Calculated properties

| formula | case | method | d_min(C–Rh), adsorbate C to surface Rh [Å] | d_min(O–Rh), adsorbate O to surface Rh [Å] | length of the C–H bond in the adsorbed state [Å] | length of the C–O bond in the adsorbed state [Å] | length of the O–H bond in the adsorbed state [Å] |
|---|---|---|---|---|---|---|---|
| CHOH on Rh(111) with 6.0 preadsorbed CO per nm² | in-plane cell area 1.01 nm² | rev-vdW-DF2 | 2.02 | 2.30 | 1.10 | 1.41 | 0.99 |